Task: estimate the DFT (r2SCAN) result for Ca1 Li4 N6 Si2 Sr2 (Cm).
Answer: bulk modulus 74 GPa

Task: estimate the DFT (r2SCAN) result for B2 Cd2 Rh5 Si1 (Pmc2₁).
Answer: bulk modulus 181 GPa

Q: What does DFT (r2SCAN) give for NbPt3 (Pmmn)?
A: The bulk modulus is 271 GPa.

Q: What does r2SCAN+rVV10 give for Nb5 Sb1 Se3 (Cm)?
A: The bulk modulus is 120 GPa.